DFT results

Formula; Space group; System; experiment; Method; Calculated E_g [eV]
CuCd2GaS4; I-42m; -; -; HSE; 1.93
scandium gold oxide Sc3AuO6; P-1, triclinic; (100) surface plane, 6.4 Å film; -; HSE; 3.95
Mg-Hf-Ir compound MgHfIr2; Fm-3m, cubic; (110) surface plane, 4.5 Å film; -; GGA-PBEsol; 0.00
Sr2ZnGeN; P21/m, monoclinic; -; -; HISS; 0.00
Y-Sc-Al compound Y3ScAl4; P4/mmm, tetragonal; (110) surface plane, 7.4 Å film; -; r²SCAN+D3(BJ)-ATM; 0.00
Ti; P6/mmm; -; Ti (P63/mmc): band gap 0 eV (a metal, no gap); r²SCAN+rVV10; 0.00
hafnium digermanide (HfGe2); P6222, hexagonal; (0001) surface plane, 11.6 Å film; bulk HfGe2 (Cmcm): band gap 0 eV (a metal, no gap); HSEsol; 0.00
calcium magnesium mercury arsenide CaMgHg2As2; P1, triclinic; -; -; HSE; 0.28
strontium beryllium phosphide SrBe2P2; I4/mmm, tetragonal; -; -; LDA; 0.58
Rh4InSe8; F-43m; (001) surface, 15.8 Å film; -; HSE; 0.00
Ru-Co-Al compound RuCo2Al; Fm-3m, cubic; -; -; TASK; 0.00
potassium sodium lanthanum iodide KNa2LaI6; R3, rhombohedral; -; -; B1WC; 4.65
Mn-Fe-Pt-Ni compound Mn4Fe2PtNi3; P4mm, tetragonal; (110) surface plane, 4.0 Å film; -; HSE; 0.00
Y4CSb2; Fmmm, orthorhombic; -; -; HSEsol+SOC; 0.00
Ag-Cu-Al compound Ag4Cu3Al; R3m, rhombohedral; -; -; r²SCAN+SOC; 0.00
nickel tin antimonide NiSnSb; Pmn21, orthorhombic; -; -; HSE; 0.00
W-Co-Cu compound W2Co3Cu3; R32, rhombohedral; -; -; LDA; 0.00
tungsten titanium molybdenum carbide WTi3Mo2C6; C2/m, monoclinic; (100) surface plane, 4.6 Å film; -; HSE; 0.00
SrAgBi; F-43m; (110) surface, 10.0 Å film; -; HSE; 0.61
Cu-Al compound CuAl6; R-3, rhombohedral; -; -; TM; 0.00
SrAlSiH; -; (11-20)-oriented film, about 8 Å thick, with F for the outermost H; -; HISS; 1.42
Y-Zr-Zn compound YZrZn2; Fm-3m, cubic; (110) surface plane, 4.8 Å film; -; HSE; 0.00
InAlS2Se; Cmc21; sheet, 1 layer; -; HSE06+D3; 3.11
Rb-Na-Au-Bi compound RbNa2Au3Bi2; R-3m, rhombohedral; -; -; SOGGA11; 0.23